DFT results

According to r²SCAN, NaS4YZr (P2/m) has a nearest neighbours (Zr–S) of 2.54 Å, a nearest neighbours (Y–S) of 2.70 Å and a nearest neighbours (Na–S) of 2.95 Å.
At the r2SCAN+rVV10 level, Ag2CaCl6Hg (R3) shows a nearest neighbours (Hg–Cl) of 2.62 Å, a nearest neighbours (Ag–Cl) of 2.63 Å and a nearest neighbours (Ca–Cl) of 2.70 Å.
According to r²SCAN, Bi2LaRh2 (P4/nmm) has a nearest neighbours (Rh–Bi) of 2.63 Å and a nearest neighbours (La–Rh) of 3.48 Å.
At the r²SCAN level, Y4In (C2/m) shows a nearest neighbours (Y–Y) of 3.40 Å and a nearest neighbours (Y–In) of 3.42 Å.
At the r²SCAN level, CuGa3Gd (I4mm) shows a nearest neighbours (Cu–Ga) of 2.34 Å and a nearest neighbours (Gd–Ga) of 3.07 Å.
According to r²SCAN, Cl3O12Y (P6_3/m) has a nearest neighbours (Cl–O) of 1.41 Å and a nearest neighbours (Y–O) of 2.33 Å.
At the r2SCAN+U level, Mn3B7O13F (R3c) shows a nearest neighbours (B–O) of 1.37 Å, a nearest neighbours (Mn–O) of 2.12 Å and a nearest neighbours (Mn–F) of 2.17 Å.
According to r²SCAN, AgPd8Sn2 (Immm) has a nearest neighbours (Pd–Sn) of 2.69 Å and a nearest neighbours (Pd–Ag) of 2.75 Å.
At the r²SCAN level, N2Pm4S3 (C2/m) shows a nearest neighbours (Pm–N) of 2.22 Å and a nearest neighbours (Pm–S) of 2.81 Å.
According to r2SCAN+rVV10, PbTcO4I (C2/m) has a nearest neighbours (Tc–O) of 1.70 Å, a nearest neighbours (Pb–O) of 2.51 Å and a nearest neighbours (Pb–I) of 3.07 Å.
According to r²SCAN, Al3PdTi12 (P4/mmm) has a nearest neighbours (Ti–Ti) of 2.83 Å, a nearest neighbours (Ti–Al) of 2.84 Å and a nearest neighbours (Ti–Pd) of 2.85 Å.
According to r2SCAN+rVV10, RbSrSnSe3 (Cmcm) has a nearest neighbours (Sn–Se) of 2.58 Å, a nearest neighbours (Sr–Se) of 3.09 Å and a nearest neighbours (Rb–Se) of 3.60 Å.
At the r²SCAN level, Cu2LaY3 (P4/mmm) shows a nearest neighbours (Y–Cu) of 2.96 Å and a nearest neighbours (La–La) of 3.49 Å.
According to r²SCAN, F2OTc (Pnna) has a nearest neighbours (Tc–O) of 1.84 Å and a nearest neighbours (Tc–F) of 2.01 Å.
At the r2SCAN+rVV10 level, AsGeK (P6_3mc) shows a nearest neighbours (Ge–As) of 2.54 Å and a nearest neighbours (K–As) of 3.29 Å.
According to r²SCAN, AgAuGe2La2 (P-6m2) has a nearest neighbours (Ag–Ge) of 2.61 Å, a nearest neighbours (Au–Ge) of 2.61 Å and a nearest neighbours (La–Au) of 3.31 Å.